DFT results

(101) face of low cristobalite (SiO2) bearing 4.9 F atoms per nm², etch step (*O)2SiF2 + HF(g) + NH3(g) → (*O)SiF3 + *OH + NH3(g) (HF breaking the Si-O back bond, with NH3 as the proton's relay; once the site has reacted with 1 HF), 1.63 nm² cell / HSE06-D3(BJ)//r²SCAN+rVV10 (remark: not checked against measurements) / coadsorption energy E_coads of both reactant molecules (negative = bound): -1.00 eV / ΔE_rxn with reactants and products at infinite separation: -0.25 eV / reaction energy from separated reactants to separated products at the most favorable site found: -0.40 eV / adsorbed product complex energy with respect to the isolated reactants: -1.11 eV / energy required to desorb the volatile reaction product: 0.86 eV
Si diffusion along the (10-13)[1-210] symmetric tilt grain boundary in hcp Ru / RPBE (remark: the same calculation in r2SCAN missed its lab check) / migration energy of the substitutional silicon–ruthenium vacancy complex along [1-210]: 1.20 eV / migration energy of the substitutional silicon–ruthenium vacancy complex along [30-3-2]: 2.49 eV / Si interstitial(cy) migration barrier along [1-210]: 2.62 eV / Si interstitial(cy) migration barrier along [30-3-2]: 3.63 eV
zincblende Ge0.5Si0.5, Co on the Si site (CoSi), ordered model, neutral, 1 unpaired electron, 1e20 defects/cm³ / r²SCAN + T-matrix and Boltzmann transport (remark: this method missed its lab check; leaves out scattering by the defect's spin or reorientation; rough, as its electronic state depends on the k-points; the real, disordered material conducts heat much less well) / lattice thermal conductivity (T = 300 K, boundary mean free path Λb = 20 nm): 6.98 W/mK / lattice thermal conductivity (T = 300 K, boundary mean free path Λb = 100 nm): 12.8 W/mK / lattice thermal conductivity (T = 300 K, boundary mean free path Λb = 1000 nm): 19.1 W/mK
AlN(10-10) passivated with one NH2 group on every outermost Al and one H atom on every outermost N, band of the antisymmetric Al-N stretch of N bonded to three Al and Hf (3 modes per cell) at the reacting site after the step N-H* + N-Hf(NH2)3* → (N)2Hf(NH2)2* + NH3 (earlier: HfCl4 binds at N-H and loses Cl as HCl, then NH3 replaces the grafted group's Cl with NH2, releasing HCl (three times)), 0.9 nm² cell / r²SCAN+rVV10 (remark: the product may have lower forms) / lowest harmonic frequency in the band: 761 cm⁻¹ / maximum harmonic wavenumber among the band's modes: 787 cm⁻¹ / vibrational wavenumber (harmonic, probing field normal to the surface): 787 cm⁻¹ / band position (harmonic, electric vector parallel to the surface): 771 cm⁻¹